Relaxed structures from a DFT study of these cases:
- N on Si's site with added H near the interface of pseudomorphic Si0.5Ge0.5 on Si(001)
- N on Si's site near the interface of pseudomorphic Si0.5Ge0.5 on Si(001)

They can include metastable forms and reference structures, such as a clean host or a free molecule. Learned potentials proposed many of the starting structures, and made any amorphous part.

A periodic cell (Ge60HSi180, charge +1), relaxed in HSE06:
241
Lattice="12.174 0 0 0 12.174 0 0 0 33.1968" pbc="T T T"
Ge 7.909 0.592 0.701
Si 11.589 1.806 0.692
Si 3.045 3.013 0.746
Si 6.676 4.26 0.685
Ge 10.351 5.465 0.685
Ge 1.833 6.663 0.73
Si 5.467 7.963 0.7
Ge 9.117 9.159 0.713
Ge 0.627 10.304 0.714
Si 4.269 11.568 0.738
Ge 0.024 0.013 2.127
Si 3.654 1.201 2.124
Ge 7.25 2.448 2.121
Ge 11.001 3.62 2.113
Si 2.414 4.808 2.123
Ge 6.075 6.106 2.062
Ge 9.787 7.314 2.142
Si 1.229 8.491 2.136
Si 4.894 9.76 2.106
Si 8.479 10.959 2.137
Si 1.865 0.611 3.524
Si 5.443 1.786 3.527
Ge 9.127 3.039 3.532
Si 0.629 4.253 3.531
Ge 4.229 5.472 3.508
Ge 7.898 6.728 3.536
Si 11.638 7.876 3.528
Ge 3.058 9.148 3.517
Si 6.681 10.362 3.518
Ge 10.315 11.552 3.521
Ge 4.861 3.615 4.95
Si 0.025 6.061 4.894
Si 3.647 7.303 4.907
Si 7.284 8.564 4.902
Ge 10.994 9.696 4.916
Si 2.468 11.004 4.912
Si 6.08 12.169 4.906
Ge 9.723 1.209 5.002
Ge 1.225 2.424 4.952
Ge 8.496 4.871 4.973
Si 7.844 0.616 6.333
Ge 1.844 6.66 6.317
Ge 5.473 7.903 6.294
Ge 9.119 9.088 6.328
Ge 0.646 10.422 6.34
Si 4.266 11.598 6.281
Si 11.575 1.814 6.382
Si 3.037 3.055 6.372
Si 6.684 4.217 6.359
Ge 10.395 5.477 6.353
Ge 3.658 1.215 7.748
Si 7.26 2.414 7.72
Si 10.992 3.625 7.729
Ge 1.202 8.524 7.74
Ge 4.851 9.779 7.702
Ge 8.55 10.989 7.726
Si 0.008 0.041 7.79
Si 2.463 4.85 7.751
Ge 6.081 6.051 7.756
Si 9.718 7.278 7.761
Si 5.483 1.868 9.148
Ge 9.127 3.016 9.077
Si 7.92 6.695 9.124
Si 10.381 11.55 9.141
Si 1.819 0.624 9.162
Ge 0.629 4.239 9.159
Si 4.244 5.443 9.152
Ge 11.524 7.905 9.183
Ge 3.034 9.155 9.181
Ge 6.699 10.372 9.151
Si 4.832 3.643 10.536
Ge 8.515 4.871 10.515
Si 2.401 11.003 10.535
Ge 6.109 0.067 10.577
Ge 9.738 1.184 10.55
Si 1.267 2.418 10.573
Si 0.037 6.079 10.562
Ge 3.661 7.265 10.58
Ge 7.314 8.5 10.563
Si 10.914 9.757 10.552
Ge 10.371 5.496 11.942
Ge 0.584 10.369 11.933
Ge 4.213 11.61 11.949
Si 7.936 0.624 12.008
Ge 11.604 1.809 11.968
Si 3.052 3.053 11.957
Ge 6.666 4.224 11.951
Si 1.822 6.638 11.965
Si 5.492 7.886 11.965
Si 9.123 9.191 11.955
Si 3.646 1.266 13.35
Ge 1.218 8.488 13.334
Ge 4.887 9.732 13.334
Si 7.333 2.428 13.373
Ge 10.958 3.659 13.405
Si 2.434 4.852 13.36
Ge 6.057 6.08 13.408
Ge 9.691 7.348 13.358
Si 8.561 10.986 13.353
Si 12.157 12.156 13.384
Ge 1.826 0.622 14.739
Ge 5.48 1.839 14.77
Si 9.098 3.07 14.773
Si 0.637 4.28 14.755
Si 4.211 5.457 14.789
Si 7.908 6.67 14.783
Ge 11.54 7.954 14.798
Ge 3.063 9.08 14.787
Ge 6.734 10.386 14.763
Si 10.355 11.563 14.753
Si 6.081 0.011 16.187
Ge 9.721 1.225 16.152
Ge 1.218 2.473 16.186
Si 4.864 3.679 16.17
Si 8.515 4.872 16.158
Ge 0.01 6.075 16.187
Si 3.654 7.254 16.191
Ge 7.315 8.5 16.185
Si 10.941 9.794 16.183
Ge 2.442 10.955 16.194
Si 6.691 4.281 17.524
Si 7.883 0.61 17.555
Si 11.551 1.841 17.568
Si 3.077 3.065 17.563
Si 10.319 5.463 17.552
Si 1.846 6.703 17.577
Si 5.454 7.899 17.559
Si 9.154 9.148 17.564
Si 0.578 10.362 17.564
Si 4.287 11.578 17.568
Si 12.163 0.016 18.918
Si 3.663 1.232 18.915
Si 7.297 2.456 18.895
Si 10.94 3.658 18.925
Si 2.444 4.875 18.928
Si 6.089 6.088 18.914
Si 9.746 7.306 18.907
Si 1.208 8.533 18.912
Si 4.868 9.738 18.912
Si 8.508 10.965 18.912
Si 1.824 0.627 20.263
Si 5.483 1.851 20.267
Si 9.114 3.05 20.276
Si 0.605 4.266 20.271
Si 4.269 5.483 20.281
Si 7.915 6.704 20.268
Si 11.566 7.91 20.274
Si 3.035 9.147 20.267
Si 6.692 10.345 20.275
Si 10.33 11.584 20.267
Si 6.098 0.021 21.61
Si 9.727 1.227 21.636
Si 1.212 2.443 21.632
Si 4.873 3.664 21.642
Si 8.519 4.881 21.633
Si 0 6.088 21.637
Si 3.65 7.317 21.621
Si 7.306 8.523 21.637
Si 10.931 9.748 21.609
Si 2.428 10.974 21.62
Si 7.909 0.612 22.997
Si 11.556 1.839 22.989
Si 3.04 3.057 22.989
Si 6.699 4.268 22.998
Si 10.347 5.481 22.995
Si 1.835 6.699 22.985
Si 5.473 7.909 22.985
Si 9.129 9.133 22.998
Si 0.577 10.385 22.955
Si 4.261 11.612 22.955
Si 1.147 8.535 24.292
Si 4.919 9.789 24.291
Si 12.156 0.015 24.351
Si 3.651 1.236 24.352
Si 7.308 2.439 24.357
Si 10.95 3.658 24.356
Si 2.421 4.874 24.358
Si 6.1 6.095 24.36
Si 9.741 7.306 24.355
Si 8.52 10.959 24.356
Si 2.938 9.447 25.48
Si 1.806 0.659 25.7
Si 5.488 1.806 25.711
Si 9.132 3.039 25.721
Si 0.598 4.271 25.717
Si 4.289 5.394 25.695
Si 7.925 6.685 25.723
Si 11.555 7.926 25.73
Si 6.701 10.347 25.727
Si 10.34 11.573 25.72
H 3.345 8.213 26.387
Si 9.739 1.219 27.086
Si 1.208 2.461 27.086
Si 4.889 3.603 27.098
Si 8.527 4.859 27.085
Si 12.165 6.089 27.076
Si 7.314 8.51 27.072
Si 10.943 9.75 27.083
Si 2.406 11.042 27.1
Si 6.095 12.168 27.08
Si 3.752 6.99 27.311
Si 7.914 0.603 28.445
Si 11.567 1.823 28.445
Si 3.045 3.03 28.447
Si 10.348 5.473 28.449
Si 9.124 9.13 28.449
Si 0.598 10.347 28.439
Si 4.273 11.564 28.438
Si 6.709 4.241 28.452
Si 1.776 6.654 28.508
Si 5.543 7.897 28.499
Si 0.012 0.001 29.807
Si 3.651 1.206 29.809
Si 7.304 2.416 29.818
Si 10.961 3.644 29.809
Si 2.44 4.832 29.842
Si 6.107 6.046 29.839
Si 9.733 7.298 29.804
Si 1.224 8.538 29.814
Si 4.86 9.733 29.803
Si 8.519 10.957 29.808
Si 1.837 0.595 31.18
Si 5.467 1.82 31.175
Si 9.135 3.029 31.167
Si 0.61 4.232 31.184
Si 4.265 5.469 31.193
Si 7.92 6.685 31.185
Si 11.561 7.914 31.152
Si 3.052 9.127 31.176
Si 6.686 10.345 31.159
Si 10.356 11.567 31.155
Si 9.771 1.213 32.526
Si 8.496 4.84 32.522
Si 0.009 6.086 32.494
Si 3.672 7.311 32.536
Si 7.279 8.518 32.52
Si 10.957 9.742 32.504
Si 2.474 10.953 32.542
Si 6.056 12.158 32.523
Si 1.237 2.417 32.551
Si 4.849 3.634 32.553

A periodic cell (Ge60HSi180, net moment 1 μB), relaxed in HSE06:
241
Lattice="12.174 0 0 0 12.174 0 0 0 33.1968" pbc="T T T"
Ge 7.886 0.596 0.707
Si 11.573 1.808 0.69
Si 3.032 3.018 0.741
Si 6.659 4.264 0.678
Ge 10.329 5.467 0.677
Ge 1.82 6.665 0.725
Si 5.451 7.966 0.695
Ge 9.1 9.16 0.713
Ge 0.613 10.307 0.709
Si 4.253 11.571 0.734
Ge 0.011 0.015 2.125
Si 3.641 1.205 2.119
Ge 7.233 2.455 2.121
Ge 10.985 3.625 2.108
Si 2.402 4.812 2.119
Ge 6.063 6.11 2.057
Ge 9.775 7.315 2.139
Si 1.218 8.494 2.131
Si 4.882 9.763 2.102
Si 8.464 10.96 2.136
Si 1.854 0.614 3.521
Si 5.429 1.79 3.527
Ge 9.115 3.041 3.53
Si 0.617 4.256 3.526
Ge 4.219 5.474 3.504
Ge 7.887 6.729 3.534
Si 11.628 7.876 3.525
Ge 3.047 9.15 3.514
Si 6.669 10.362 3.517
Ge 10.304 11.552 3.518
Ge 1.216 2.427 4.949
Ge 4.852 3.619 4.95
Si 0.018 6.063 4.892
Si 3.639 7.305 4.904
Si 7.276 8.565 4.901
Ge 10.986 9.697 4.913
Si 2.461 11.006 4.909
Si 6.071 12.172 4.904
Ge 9.715 1.211 4.999
Ge 8.488 4.873 4.972
Si 7.838 0.616 6.332
Ge 1.838 6.66 6.315
Ge 5.466 7.903 6.293
Ge 9.113 9.088 6.326
Ge 0.639 10.422 6.337
Si 4.26 11.599 6.279
Si 11.569 1.815 6.379
Si 3.029 3.057 6.37
Si 6.678 4.217 6.359
Ge 10.389 5.477 6.351
Ge 3.654 1.217 7.747
Si 7.257 2.414 7.719
Si 10.99 3.626 7.727
Ge 1.2 8.526 7.738
Ge 4.848 9.781 7.701
Ge 8.547 10.99 7.724
Si 0.005 0.042 7.788
Si 2.461 4.851 7.75
Ge 6.079 6.051 7.755
Si 9.716 7.279 7.761
Si 5.482 1.867 9.147
Ge 9.126 3.015 9.077
Si 7.919 6.694 9.124
Si 10.38 11.55 9.14
Si 1.818 0.623 9.161
Ge 0.628 4.239 9.159
Si 4.243 5.442 9.152
Ge 11.524 7.905 9.182
Ge 3.033 9.154 9.18
Ge 6.698 10.371 9.151
Ge 9.74 1.184 10.55
Si 4.836 3.642 10.535
Ge 8.517 4.871 10.515
Si 2.404 11.003 10.534
Ge 6.111 0.067 10.577
Si 1.27 2.418 10.572
Si 0.039 6.079 10.561
Ge 3.663 7.265 10.58
Ge 7.316 8.5 10.564
Si 10.916 9.758 10.551
Ge 10.375 5.495 11.942
Ge 0.589 10.368 11.933
Ge 4.217 11.607 11.95
Si 7.94 0.622 12.009
Ge 11.608 1.808 11.968
Si 3.058 3.05 11.956
Ge 6.67 4.222 11.953
Si 1.826 6.636 11.965
Si 5.495 7.885 11.967
Si 9.128 9.191 11.954
Ge 1.226 8.487 13.334
Ge 4.894 9.73 13.336
Si 3.654 1.263 13.352
Si 7.34 2.426 13.375
Ge 10.966 3.658 13.406
Si 2.445 4.849 13.358
Ge 6.064 6.079 13.41
Ge 9.7 7.349 13.357
Si 8.568 10.986 13.354
Si 12.165 12.155 13.384
Ge 1.835 0.619 14.742
Ge 5.489 1.835 14.774
Si 9.108 3.068 14.774
Si 0.65 4.274 14.752
Si 4.22 5.453 14.791
Si 7.918 6.67 14.782
Ge 11.551 7.952 14.798
Ge 3.072 9.077 14.79
Ge 6.742 10.383 14.766
Si 10.365 11.561 14.753
Si 6.093 0.008 16.193
Ge 9.735 1.223 16.154
Ge 1.229 2.47 16.19
Si 4.874 3.676 16.174
Si 8.53 4.874 16.155
Ge 0.03 6.07 16.182
Si 3.666 7.25 16.194
Ge 7.327 8.498 16.188
Si 10.955 9.792 16.183
Ge 2.452 10.953 16.198
Si 6.706 4.284 17.52
Si 10.342 5.456 17.543
Si 7.9 0.607 17.559
Si 11.564 1.835 17.575
Si 3.088 3.06 17.57
Si 1.86 6.699 17.581
Si 5.467 7.895 17.562
Si 9.17 9.145 17.564
Si 0.59 10.358 17.569
Si 4.299 11.575 17.573
Si 0.004 0.01 18.928
Si 3.675 1.227 18.922
Si 7.317 2.462 18.886
Si 10.955 3.655 18.928
Si 2.457 4.872 18.935
Si 6.103 6.084 18.917
Si 9.778 7.298 18.893
Si 1.224 8.529 18.918
Si 4.883 9.735 18.914
Si 8.53 10.961 18.916
Si 7.953 6.691 20.243
Si 1.839 0.615 20.278
Si 5.506 1.861 20.255
Si 9.129 3.047 20.278
Si 0.618 4.263 20.279
Si 4.28 5.482 20.291
Si 11.583 7.905 20.28
Si 3.052 9.142 20.273
Si 6.71 10.344 20.271
Si 10.351 11.571 20.284
Si 6.123 0.033 21.596
Si 9.744 1.224 21.64
Si 1.224 2.437 21.639
Si 4.88 3.657 21.649
Si 8.528 4.875 21.634
Si 0.01 6.084 21.646
Si 3.655 7.316 21.636
Si 7.352 8.511 21.601
Si 10.968 9.737 21.635
Si 2.443 10.958 21.637
Si 5.538 7.876 22.933
Si 4.29 11.635 22.931
Si 7.923 0.615 22.999
Si 11.571 1.831 22.998
Si 3.048 3.046 23.001
Si 6.704 4.268 23.004
Si 10.35 5.477 23.001
Si 1.835 6.693 23.005
Si 9.143 9.128 22.999
Si 0.616 10.356 23
Si 5.215 9.854 24.097
Si 0.015 0.009 24.36
Si 3.664 1.223 24.364
Si 7.312 2.439 24.358
Si 10.954 3.651 24.363
Si 2.424 4.863 24.364
Si 6.075 6.085 24.368
Si 9.706 7.291 24.36
Si 1.127 8.494 24.353
Si 8.571 10.972 24.353
H 3.954 9.434 25.035
Si 1.832 0.615 25.716
Si 5.485 1.833 25.719
Si 9.131 3.041 25.725
Si 0.598 4.26 25.728
Si 4.244 5.472 25.72
Si 7.892 6.685 25.726
Si 11.512 7.896 25.735
Si 6.778 10.374 25.729
Si 10.377 11.576 25.727
Si 2.697 9.02 25.977
Si 6.075 0.002 27.076
Si 9.735 1.216 27.088
Si 1.21 2.434 27.084
Si 4.861 3.649 27.085
Si 8.51 4.861 27.087
Si 12.156 6.079 27.092
Si 3.615 7.238 27.145
Si 7.289 8.512 27.081
Si 10.94 9.739 27.09
Si 2.372 10.997 27.144
Si 7.898 0.606 28.441
Si 11.559 1.824 28.449
Si 3.034 3.041 28.445
Si 6.684 4.253 28.448
Si 5.461 7.909 28.441
Si 9.108 9.131 28.448
Si 4.253 11.559 28.442
Si 10.331 5.47 28.451
Si 1.789 6.665 28.487
Si 0.563 10.36 28.481
Si 12.148 0.011 29.835
Si 3.637 1.212 29.802
Si 7.284 2.424 29.81
Si 10.946 3.645 29.811
Si 2.415 4.845 29.833
Si 6.066 6.079 29.801
Si 9.716 7.301 29.803
Si 1.201 8.526 29.813
Si 4.851 9.729 29.797
Si 8.5 10.959 29.808
Si 1.822 0.601 31.179
Si 5.451 1.823 31.171
Si 9.116 3.031 31.163
Si 0.597 4.235 31.182
Si 4.246 5.474 31.178
Si 7.884 6.693 31.162
Si 11.543 7.914 31.157
Si 3.033 9.128 31.167
Si 6.668 10.346 31.157
Si 10.323 11.575 31.172
Si 9.743 1.221 32.536
Si 1.221 2.421 32.55
Si 4.833 3.643 32.543
Si 8.471 4.851 32.506
Si 12.165 6.085 32.494
Si 3.657 7.314 32.528
Si 7.264 8.52 32.516
Si 10.938 9.744 32.506
Si 2.46 10.954 32.535
Si 6.04 12.161 32.52

A periodic cell (Ge60HSi180, charge -1), relaxed in HSE06:
241
Lattice="12.174 0 0 0 12.174 0 0 0 33.1968" pbc="T T T"
Ge 7.911 0.595 0.684
Si 11.592 1.818 0.672
Si 3.046 3.017 0.731
Si 6.676 4.265 0.666
Ge 10.351 5.473 0.665
Ge 1.843 6.667 0.713
Si 5.469 7.967 0.679
Ge 9.12 9.162 0.695
Ge 0.633 10.308 0.693
Si 4.272 11.571 0.72
Ge 6.077 6.111 2.046
Ge 0.029 0.018 2.106
Si 3.655 1.202 2.109
Ge 7.251 2.452 2.104
Ge 10.999 3.627 2.097
Si 2.417 4.811 2.11
Ge 9.792 7.319 2.127
Si 1.232 8.494 2.12
Si 4.897 9.763 2.089
Si 8.481 10.961 2.12
Si 1.867 0.612 3.511
Si 5.445 1.788 3.513
Ge 9.127 3.042 3.519
Si 0.63 4.256 3.518
Ge 4.233 5.473 3.495
Ge 7.901 6.731 3.521
Si 11.643 7.878 3.516
Ge 3.061 9.149 3.503
Si 6.683 10.363 3.505
Ge 10.319 11.556 3.503
Ge 1.226 2.425 4.941
Ge 4.863 3.616 4.94
Si 0.027 6.063 4.884
Si 3.649 7.304 4.896
Si 7.286 8.564 4.891
Ge 10.996 9.7 4.902
Si 2.47 11.004 4.901
Si 6.082 12.17 4.895
Ge 9.724 1.21 4.989
Ge 8.496 4.873 4.962
Si 7.847 0.615 6.324
Ge 10.396 5.476 6.344
Ge 1.846 6.659 6.309
Ge 5.475 7.902 6.285
Ge 9.123 9.088 6.318
Ge 0.648 10.421 6.331
Si 4.268 11.597 6.272
Si 11.577 1.813 6.373
Si 3.038 3.055 6.363
Si 6.686 4.216 6.352
Ge 3.659 1.214 7.742
Si 7.261 2.412 7.713
Si 10.994 3.623 7.722
Si 2.465 4.848 7.745
Ge 6.082 6.049 7.75
Ge 1.203 8.523 7.734
Ge 4.853 9.778 7.695
Ge 8.551 10.987 7.719
Si 0.009 0.04 7.784
Si 9.72 7.277 7.755
Si 5.485 1.865 9.144
Ge 9.129 3.012 9.073
Si 4.246 5.44 9.149
Si 7.922 6.691 9.12
Ge 6.701 10.369 9.147
Si 10.383 11.547 9.137
Si 1.821 0.62 9.159
Ge 0.631 4.236 9.156
Ge 11.526 7.901 9.179
Ge 3.036 9.152 9.177
Ge 9.739 1.18 10.549
Si 4.833 3.638 10.534
Ge 8.516 4.867 10.514
Si 2.402 10.999 10.534
Ge 6.109 0.063 10.575
Si 1.269 2.414 10.572
Si 0.037 6.074 10.561
Ge 3.661 7.261 10.58
Ge 7.314 8.495 10.562
Si 10.914 9.753 10.551
Ge 10.372 5.49 11.944
Ge 0.585 10.363 11.933
Si 7.937 0.618 12.009
Ge 11.605 1.803 11.969
Si 3.054 3.047 11.958
Ge 6.667 4.218 11.953
Si 1.823 6.633 11.966
Si 5.492 7.881 11.968
Si 9.124 9.185 11.956
Ge 4.214 11.603 11.95
Ge 1.218 8.481 13.338
Ge 4.887 9.725 13.339
Si 3.647 1.258 13.354
Si 7.333 2.421 13.376
Ge 10.959 3.652 13.409
Si 2.436 4.844 13.363
Ge 6.057 6.074 13.413
Ge 9.691 7.342 13.362
Si 8.561 10.979 13.356
Si 12.158 12.149 13.386
Ge 1.827 0.612 14.744
Ge 5.482 1.829 14.777
Si 9.098 3.062 14.778
Si 0.64 4.271 14.76
Si 4.212 5.448 14.795
Si 7.908 6.662 14.791
Ge 11.541 7.946 14.804
Ge 3.063 9.072 14.795
Ge 6.735 10.377 14.77
Si 10.355 11.555 14.756
Si 6.082 0.001 16.198
Ge 9.72 1.216 16.158
Ge 1.218 2.461 16.194
Si 4.865 3.669 16.178
Si 8.516 4.863 16.166
Ge 0.012 6.065 16.194
Si 3.654 7.244 16.2
Ge 7.315 8.491 16.196
Si 10.941 9.786 16.189
Ge 2.441 10.947 16.205
Si 6.692 4.269 17.536
Si 7.887 0.598 17.568
Si 11.548 1.829 17.576
Si 3.078 3.049 17.571
Si 10.322 5.452 17.561
Si 1.846 6.693 17.588
Si 5.453 7.888 17.571
Si 9.155 9.141 17.574
Si 0.577 10.351 17.575
Si 4.288 11.566 17.581
Si 12.157 0.005 18.931
Si 3.663 1.218 18.931
Si 7.296 2.442 18.909
Si 10.938 3.645 18.935
Si 2.443 4.859 18.934
Si 6.089 6.077 18.927
Si 9.751 7.297 18.914
Si 1.208 8.523 18.927
Si 4.867 9.726 18.928
Si 8.513 10.954 18.93
Si 1.819 0.611 20.274
Si 5.487 1.829 20.287
Si 9.116 3.032 20.291
Si 0.605 4.253 20.281
Si 4.263 5.467 20.29
Si 7.921 6.698 20.275
Si 11.563 7.905 20.291
Si 3.034 9.134 20.285
Si 6.693 10.335 20.29
Si 10.335 11.565 20.295
Si 6.098 0.002 21.641
Si 1.212 2.43 21.644
Si 8.521 4.871 21.638
Si 0.004 6.078 21.643
Si 3.647 7.296 21.634
Si 7.319 8.515 21.646
Si 2.418 10.963 21.638
Si 9.716 1.207 21.661
Si 4.873 3.648 21.654
Si 10.936 9.732 21.652
Si 7.915 0.563 23.037
Si 11.557 1.817 23.002
Si 3.041 3.038 23.003
Si 6.701 4.263 23.006
Si 10.349 5.474 22.998
Si 1.823 6.697 23.003
Si 5.48 7.902 22.975
Si 9.113 9.157 23.034
Si 0.595 10.343 23.001
Si 4.255 11.573 22.972
Si 7.313 2.427 24.349
Si 9.737 7.302 24.35
Si 4.835 9.727 24.294
Si 3.654 1.212 24.36
Si 10.956 3.648 24.36
Si 2.435 4.869 24.358
Si 6.086 6.089 24.363
Si 1.212 8.521 24.367
Si 12.154 12.165 24.367
Si 8.394 10.907 24.457
Si 1.818 0.608 25.712
Si 5.484 1.85 25.71
Si 9.135 3.024 25.721
Si 0.609 4.264 25.718
Si 4.256 5.483 25.721
Si 7.932 6.67 25.715
Si 11.556 7.91 25.714
Si 3.056 9.139 25.705
Si 10.307 11.542 25.697
Si 6.43 10.253 25.914
H 5.103 9.814 26.903
Si 6.094 0.064 27.097
Si 9.757 1.199 27.074
Si 1.227 2.44 27.073
Si 4.872 3.661 27.075
Si 8.528 4.847 27.078
Si 0.002 6.091 27.078
Si 3.658 7.317 27.064
Si 7.35 8.464 27.101
Si 10.964 9.744 27.071
Si 2.452 10.963 27.062
Si 7.929 0.625 28.44
Si 11.579 1.824 28.431
Si 3.052 3.044 28.437
Si 6.699 4.254 28.443
Si 10.351 5.473 28.436
Si 1.837 6.701 28.428
Si 5.487 7.912 28.416
Si 9.156 9.12 28.442
Si 0.624 10.358 28.417
Si 4.276 11.565 28.416
Si 0.02 0 29.791
Si 3.649 1.208 29.79
Si 7.306 2.431 29.809
Si 10.966 3.646 29.795
Si 2.446 4.875 29.791
Si 6.074 6.083 29.791
Si 9.743 7.296 29.802
Si 1.228 8.534 29.784
Si 4.88 9.736 29.767
Si 8.521 10.956 29.788
Si 0.627 4.251 31.148
Si 7.9 6.69 31.149
Si 11.576 7.915 31.139
Si 3.064 9.135 31.142
Si 6.686 10.345 31.142
Si 10.359 11.571 31.134
Si 1.84 0.609 31.167
Si 5.463 1.826 31.158
Si 9.137 3.04 31.156
Si 4.267 5.47 31.168
Si 9.773 1.218 32.509
Si 1.239 2.433 32.529
Si 4.848 3.641 32.535
Si 8.491 4.857 32.5
Si 0.017 6.088 32.48
Si 3.675 7.317 32.509
Si 7.283 8.521 32.5
Si 10.961 9.745 32.485
Si 2.48 10.955 32.517
Si 6.059 12.162 32.503
